Relaxed structures from a DFT study of these cases:
- cleavage on the (10-10) plane of BeO (P63mc); wurtzite structure
- the (10-10) surface of BeO (P63mc); wurtzite structure, cut between atomic planes 1.56 Å apart, with Be and O outermost on both sides

They can include metastable forms, forms that only their symmetry keeps from distorting, and reference structures, such as a clean host or a free molecule. Many lattices were held, and may come from another functional. Learned potentials proposed many of the starting structures, and made any amorphous part.

A slab (16 Be and 16 O atoms), relaxed in r2SCAN with the first 8 atoms held:
32
Lattice="2.6942 0 0 0 4.3758 0 0 0 29.6" pbc="T T F"
Be 1.347 0.002 13.25
O 1.347 2.724 13.25
O 0 0.537 14.027
Be 0 2.19 14.027
Be 0 0.002 15.583
O 0 2.724 15.583
O 1.347 0.537 16.361
Be 1.347 2.19 16.361
O 0 2.751 6.287
Be 0 4.229 6.511
Be 1.347 2.198 6.905
O 1.347 0.534 6.981
O 1.347 2.731 8.593
Be 1.347 4.363 8.625
Be 0 2.203 9.342
O 0 0.538 9.354
O 0 2.726 10.918
Be 0 4.375 10.923
O 1.347 0.537 11.692
Be 1.347 2.193 11.691
Be 1.347 0.005 17.92
O 1.347 2.725 17.919
O 0 0.538 18.692
Be 0 2.187 18.688
Be 0 0.015 20.269
O 0 2.726 20.257
O 1.347 0.543 21.017
Be 1.347 2.175 20.985
O 1.347 2.722 22.63
Be 1.347 0.01 22.706
Be 0 2.041 23.1
O 0 0.563 23.323

A slab (16 Be and 16 O atoms), relaxed in r2SCAN with the first 8 atoms held:
32
Lattice="2.6942 0 0 0 4.3758 0 0 0 29.6" pbc="T T F"
Be 1.347 0.002 13.25
O 1.347 2.724 13.25
O 0 0.537 14.028
Be 0 2.19 14.028
Be 0 0.002 15.583
O 0 2.724 15.583
O 1.347 0.537 16.361
Be 1.347 2.19 16.361
O 0 2.325 6.302
Be 0 0.861 6.56
O 1.347 0.166 6.946
Be 1.347 2.89 6.86
O 1.347 2.729 8.624
Be 1.347 4.335 8.647
O 0 0.54 9.343
Be 0 2.198 9.342
O 0 2.725 10.924
Be 0 4.372 10.924
O 1.347 0.536 11.689
Be 1.347 2.193 11.692
Be 1.347 0.005 17.919
O 1.347 2.724 17.922
O 0 0.537 18.687
Be 0 2.184 18.686
Be 0 0.01 20.269
O 0 2.728 20.268
O 1.347 0.541 20.987
Be 1.347 2.147 20.963
O 1.347 2.353 22.665
Be 1.347 0.702 22.751
Be 0 3.049 23.051
O 0 0.137 23.308
